Calculated properties

hydroxylated monoclinic HfO2(-111), with 2.3 terminal OH and 2.3 bridging OH per nm², Hf atom (in C12H14Hf; bonded to 10 C, and to 2 O of the surface) of the adsorbed product of the step O-H* + O-Hf(MeCp)2(OMe)* → (O)2Hf(MeCp)2* + MeOH (earlier: Hf(MeCp)2Me(OMe) binds at O-H and loses Me as CH4), coverage 0.76 per nm² by r2SCAN ΔSCF on r2SCAN+rVV10 geometries (remark: its lab check passed, but had no case like this; the product may have lower forms; less sure for a transition metal in a compound) => EB(Hf 4f7/2) − EB(substrate Hf 4f7/2) -0.04 eV, ΔBE_initial(Hf 4f7/2) vs. substrate peak 0.15 eV, Hf 4f7/2 XPS shift due to final-state effects, measured from the substrate's own peak -0.19 eV
CH3CHOH adsorbed on Cu(111) by RPBE//rev-vdW-DF2 (remark: the same calculation in rev-vdW-DF2 missed its lab check) => formation energy referenced to gas-phase CH4, H2O and H2 3.32 eV
a 6-atom Cu cluster on α-cristobalite SiO2(101) with 4.9 Si-H per nm², unreacted with the surface by rev-vdW-DF2 (remark: the same calculation in r2SCAN+rVV10 missed its lab check; rests on an intact structure that is metastable against reacting with the surface; the flat form isn't level) => energy of the heaped or upright form less the flat-lying form -0.44 eV
amorphous InGaZnO4 quenched at 3 K/ps, O atom (bonded to 2 In and 2 Zn at 1.97 to 2.19 Å), quenched sample no. 7, free of defects by r2SCAN with semicore states (remark: such values missed their lab check; a learned potential made the glass) => ¹⁷O quadrupole coupling constant (C_Q) 2.80 MHz
H-covered (000-1) surface of 4H-SiC, neutral Al atom on Si's site, cell cross-section 0.98 nm² parallel to the surface by r2SCAN+rVV10 => mean distance from Al in the second atomic layer to its bonded host neighbours 1.98 Å, mean length of the Al atom's bonds to the host (in the fourth atomic layer) 1.98 Å, average Al–host bond length for Al in the sixth atomic layer 1.98 Å
clean (110) surface of RuAl, N atom (bonded to 2 N, and to Ru of the surface) of intact adsorbed benzotriazole, at a coverage of 1.00/nm² by r2SCAN ΔSCF on r2SCAN+rVV10 geometries (remark: not checked against measurements) => core-level N 1s binding-energy shift (relative to N bonded to 2 N in gaseous benzotriazole, after adding the adsorbate-free surface's work function) -1.86 eV, initial-state part of the N 1s shift (relative to N bonded to 2 N in gaseous benzotriazole, after adding the adsorbate-free surface's work function) 1.29 eV, final-state (screening) part of the N 1s shift (relative to N bonded to 2 N in gaseous benzotriazole, after adding the adsorbate-free surface's work function) -3.15 eV
surface reaction cyclo[C(CH2CH3)CH(O)CHCHCHCH](ads) → cyclo[C(CH2CH2)CH(O)CHCHCHCH](ads) + H(ads) on Ru(10-15) by harmonic transition-state theory on RPBE//rev-vdW-DF2 => log10(kf/s⁻¹) at 200 °C 7.2, log10(kf/s⁻¹) at 300 °C 8.2, log10(kf/s⁻¹) at 400 °C 8.8, log10 kb (s⁻¹ per site, unit coverages) at 300 °C 5.3
the reaction CH3N* → CH3* + N* on Ir(111) by rev-vdW-DF2 => carbon-nitrogen distance in the activated complex (bond being broken) 1.91 Å, absolute value of the transition-state imaginary frequency, frozen slab 553 cm-1, net QTAIM charge on the adsorbate in the transition state -0.54 e, change in forward activation energy on including zero-point energy -0.10 eV